Simulation summary

| Crystal | Space group | System | Method | Result | experiment |
|---|---|---|---|---|---|
| SbS2 | C2/m | (11-2) surface | r2SCAN+rVV10 | γ<sub>surf</sub> 0.4 J m-2 | - |
| BaPdO<sub>3</sub> | Pm-3m | - | DFT (r2SCAN) | modulus of elasticity in shear 68 GPa; Young modulus 175 GPa | - |
| cristobalite-like GeSe<sub>2</sub> | I-42d | - | hybrid DFT (HSE06) | calculated minimum direct band gap 2.71 eV; calculated electronic band gap E<sub>g</sub> with SOC included 2.30 eV | GeSe2 (P21/c): band gap = 2.5 eV (crystalline); GeSe2 (amorphous): optical gap = 2.24 eV (298 K, approximate) |
| Zn2SnGeP4 | I-4 | - | hybrid DFT (HSE06) | cell volume per atom 21 Å³ per atom | - |
| ZnGaAlTe<sub>4</sub> | I-4 | - | DFT (r2SCAN) | lattice thermal conductivity along the a axis at 300 K from the Boltzmann transport equation with r2SCAN 6.06 W/(m K); r2SCAN lattice thermal conductivity κ<sub>L</sub> in the b direction at 300 K from the phonon Boltzmann equation 6.06 W/(m K); c-axis lattice thermal conductivity at 300 K from the Boltzmann transport equation with r2SCAN 6.72 W/(m K); phonon MFP at 50% of cumulative κ<sub>L</sub> at 300 K from the Boltzmann transport equation with r2SCAN 110.8 nm; isotopically pure average lattice thermal conductivity at 300 K (r2SCAN, BTE) 6.44 W/(m K); four-phonon scattering fraction for heat-carrying modes at 300 K from the Boltzmann transport equation with r2SCAN 7.9 % | - |
| Ca<sub>3</sub>Al<sub>2</sub>Ge<sub>3</sub>O<sub>12</sub> | Ia-3d | - | r2SCANh | cell volume per atom 11 Å³ per atom | - |
| β-V<sub>2</sub>O<sub>5</sub> | - | (001) surface plane | r2SCAN+D4 | VBM depth below vacuum 9.1 eV | - |
| Ba<sub>3</sub>ThSe<sub>7</sub> | Imm2 | - | hybrid DFT (HSE06) | calculated bandgap 1.8 eV | - |
| kyawthuite (BiSbO<sub>4</sub>) | C2/c | - | DFT (r2SCAN) | LTC in the direction of easiest heat flow at 300 K from the phonon Boltzmann equation at the r2SCAN level 10.74 W/(m K) | - |
| NiAsO<sub>3</sub> | P1 | - | hybrid DFT (HSE06) | highest zone-centre vibrational wavenumber from HSE06, excluding the LO shift 880 cm⁻¹; HSE06 Raman efficiency of the most intense line above 50 cm⁻¹ 68.9 10⁻⁹ per cm and steradian; sum of HSE06 scattering efficiencies of all Raman peaks above 50 cm⁻¹ excluding longitudinal optical phonons 500.6 10⁻⁹ per cm and steradian; fraction of the total integrated Raman intensity in the strongest peak (HSE06) 14 %; dominant Raman peak frequency from the HSE06 hybrid functional 863 cm⁻¹ | - |
| MgHg<sub>4</sub>S<sub>5</sub> | I-4 | (100) surface plane | r2SCAN+rVV10 | VBM depth below vacuum 5.9 eV | - |
| Ti<sub>3</sub>V<sub>2</sub>Ge<sub>3</sub> | P6<sub>3</sub>/mcm | - | DFT (PBEsol) | bulk modulus K 159 GPa | - |
| Sc3Bi2Se | Fddd | - | anisotropic Eliashberg theory in r2SCAN | superconducting transition temperature from anisotropic Eliashberg theory with the r2SCAN functional 0.0 K | - |
| Hf<sub>3</sub>ZnSi<sub>3</sub> | C2/m | - | DFT (r2SCAN) | modulus of elasticity in shear 92 GPa; Young modulus 229 GPa | - |
| ScAu<sub>3</sub> | Pmmn | - | G0W0@r2SCAN | excited-electron lifetime at 2 eV from one-shot GW 7.0 fs; inelastic mean free path (IMFP) of 2 eV electrons from G₀W₀ 1.3 nm; inelastic mean free path (IMFP) of 5 eV electrons from G₀W₀ 0.6 nm; hot-hole lifetime at 2 eV (G0W0) 9.6 fs; hot-hole inelastic mean free path λ<sub>h</sub> at 2 eV from one-shot GW 5.1 nm | - |
| MnGaAl | P4/nmm | - | DFT (r2SCAN) | intermediate-to-maximum principal plasma frequency ratio 1; planar-surface α<sub>s</sub> 45 %; daylight transmittance at a film thickness of 10 nm 22.3 %; quasi-static Q<sub>LSPR</sub> (−ε<sub>1</sub>/ε<sub>2</sub>) at 555 nm 0.00; power reflection coefficient at 555 nm 50 %; polarization contrast in reflectance at 555 nm 1 points | - |